DFT results

- a-HfO2 (6.7 F/nm²), Hf atom (bonded to 3 N and 5 C, and to F of the surface) of intact adsorbed HfCp(NMe2)3, surface coverage 0.84 nm⁻²: r2SCAN ΔSCF on r2SCAN+rVV10 geometries (remark: its lab check passed, but had no case like this; one small patch, and a learned potential made the glass; the surface is metastable, as it has a lower form; its calibration, in a metal, may not carry over; less sure for a transition metal in a compound) core-level Hf 4f7/2 binding energy (from the vacuum level of the adsorbate-free surface, calibrated to one measured line) 22.08 eV